## low-density a-InGaZnO4 model with ρ = 5.24 g·cm⁻³, O atom (bonded to 2 In, 1 Ga and 1 Zn; to 2 In and 1 Ga without the defect; 2.85 Å from the defect) at an O vacancy holding one H (charge +1; as H on metal; the missing O was bonded to 2 Ga and 1 Zn; nearest metals Ga at 1.7 Å, Zn at 1.8 Å, Ga at 2.8 Å, Zn at 3.4 Å and Ga at 3.7 Å)
r2SCAN results
remark: such values missed their lab check; a learned potential made the glass; the structure isn't a minimum in HSE06; includes a lasting rearrangement of the glass
electric quadrupole coupling constant C_Q of the O-17 nucleus: -2.50 MHz
EFG asymmetry parameter η: 0.71